Calculated properties

GGA-PBEsol gives ZrNbN2 [No. 123] (sheared by +3.38% between the [110] and [001] axes) a lowest zone-center optical phonon frequency (negative if imaginary) of 160.1 1/cm.
DFT-LDA predicts that La2C2N4IBr [No. 6] (remark: doubtful) has a harmonic average of the effective mass of holes over crystal directions of 0.736 m0.